With r2SCAN, we obtain for BaZn2SiGeO7 [P2_1/m] an energy of mixing ΔE_mix (reference states: BaZn2Si2O7 and BaZn2Ge2O7, both in space group Cmcm) of 0.312 meV/atom.